Calculated properties

Formula, Theory, Remark, Migration energy of the Se–vacancy pair on Ag sites along [1-10] [eV], Migration energy of the Se–vacancy pair on Ag sites along [11-4] [eV], Migration activation energy Em of interstitial(cy) Se parallel to [1-10] [eV], Migration activation energy Em of interstitial(cy) Se parallel to [11-4] [eV]
Se diffusion along the Σ9 (221)[1-10] STGB in fcc Ag, DFT (r2SCAN), this method missed its lab check, 0.23, 0.55, 0.42, 0.66